Calculated properties

A15 Ta3Ge (space group Pm-3n) was studied in r2SCAN, where its density equals 15.00 g/cm³, its cohesive energy equals 7.13 eV/atom and its states at Fermi level equals 1.206 per eV per atom. In the lab, Ta3Ge (Fe3P type, I-4) shows a density of 14.83 g/cm³ (X-ray density, X-ray powder diffraction).

Within r2SCAN with independent particles and r2SCAN's gap, ordered Mg$_{0.5}$Cd$_{0.5}$SnP$_2$ (space group #121) is found to have an electronic permittivity by independent particles of 9.94 and a spread of the onset of absorption between polarisations of 0.24 eV.

AlSb was studied in r2SCAN+rVV10, where its density-of-states mass of the electrons equals 1.39 mₑ, its electron mass in the lightest direction equals 0.35 mₑ, its electron mass in the heaviest direction equals 0.35 mₑ, its electrons' distance to the next band at their edge equals 0.39 eV, its density-of-states mass of the holes equals 1.39 mₑ and its hole mass in the lightest direction equals 0.38 mₑ. In the lab, it shows an electron mass of 0.39 m_e (zincblende) and a hole mass of 0.4 m_e.

Within r2SCAN, TaTc$_2$As (space group #225) is found to have a density of 12.57 g/cm³, a cohesive energy of 6.08 eV/atom and a states at Fermi level of 0.203 per eV per atom.

Within r2SCAN, ordered Rb$_{0.5}$K$_{0.5}$BrO$_3$ (space group #160) is found to have a magnetic moment of 0.00 μB/atom.

Within rev-vdW-DF2, TlPbI$_3$ (space group #63) is found to have a magnetic moment of 0.00 μB/atom.

CoGe (space group #62) was studied in r2SCAN, where its largest atomic moment equals 1.02 μB, its magnetisation equals 0.00 T and its lead of parallel spins over the best other order equals -54.6 meV per magnetic atom.

Within Boltzmann equation in r2SCAN, Li$_2$ZnMo$_2$N$_4$ (space group #164) (temperature: 300) is found to have a mean lattice thermal conductivity at 300 K by the Boltzmann equation in r2SCAN of 14.64 W/(m K), a lattice thermal conductivity in r2SCAN at 300 K in the worst direction of 1.90 W/(m K), a ratio of the lattice thermal conductivity in r2SCAN at 300 K in the best direction to that in the worst of 11.1, a mean width of the phonons, as a share of their frequency, in r2SCAN at 300 K of 1.0 % and a share of the lattice thermal conductivity that is tunnelling between modes at 300 K by the Boltzmann equation in r2SCAN of 1 %.

HfGeO4 (space group I41/a) was studied in HSE06, where its calculated band gap equals 6.18 eV.

YSeS (space group P4/nmm) was studied in r2SCAN, where its formation energy equals -1.88 eV/atom.

Ca$_4$PdCd$_3$ (space group #123) was studied in PBEsol, where its phonon-limited resistivity at 300 K along the best direction equals 13.96 μΩ cm, its ratio of the highest to the lowest resistivity by direction equals 1.04, its phonon-limited resistivity at 77 K by Ziman's formula equals 3.08 μΩ cm, its rise of the phonon-limited resistivity with temperature at 300 K equals 0.34 % per K, its Drude lifetime of the electrons at 300 K equals 11.2 fs and its plasma energy in PBEsol equals 5.56 eV.

Within r2SCAN, TlNbS2 (space group P63/mmc) is found to have a width of the clear window above the lowest plasmon of 0.00 eV, a width of the hyperbolic range of photon energy of 0.36 eV, a chroma C* of 15, a lightness L* of 60, a redness a* of 4 and a yellowness b* of -14.